DFT results

Compound  Space group  Functional  Remark  Highest phonon wavenumber at q = 0 (without LO–TO splitting) [cm⁻¹]
TiTa₃O₈  No. 10  MACE-MPA-0 (machine-learned potential)  without LO-TO splitting  633